Calculated properties

Calculations on trigonal ordered SnSe1.5Te0.5 in P3m1 with HSE06+D3(BJ) yield a stiffness matrix element C44 of 12.98 GPa and a VRH Poisson's ratio of 0.273.

With PBEsol, we obtain for tetragonal ZnHg4S4Te in I-4 a stiffness matrix element C44 of 24.71 GPa, a VRH Poisson's ratio of 0.364, a longitudinal wave velocity of the polycrystalline aggregate of 3.322 km s⁻¹, a S-wave velocity of the polycrystalline material of 1.537 km s⁻¹ and a Debye temperature (elastic) of 175.2 K.

With PET-MAD-S 1.6 (machine-learned potential), we obtain for tetragonal Sr2OPo in P4/nmm a stiffness matrix element C44 of 14.04 GPa, a VRH Poisson's ratio of 0.302, a longitudinal wave velocity of the polycrystalline aggregate of 3.576 km s⁻¹, a S-wave velocity of the polycrystalline material of 1.903 km s⁻¹ and a Debye temperature (elastic) of 208.9 K.

With PET-MAD-S 1.6 (machine-learned potential), we obtain for hexagonal Sr2AuCuAs2 in P-6m2 a stiffness matrix element C44 of 34.18 GPa, a VRH Poisson's ratio of 0.229, a longitudinal wave velocity of the polycrystalline aggregate of 4.010 km s⁻¹, a S-wave velocity of the polycrystalline material of 2.379 km s⁻¹ and a Debye temperature (elastic) of 273.4 K.